Computed values

LDA predicts that monoclinic Ga4As3P (space group #8) (-3% biaxial strain parallel to (001), zero out-of-plane strain) has a harmonic mean of the directional hole effective masses of 0.170 mₑ, an E_strain of 24.06 meV/atom and a mean in-plane stress (negative in compression) of -6.376 GPa.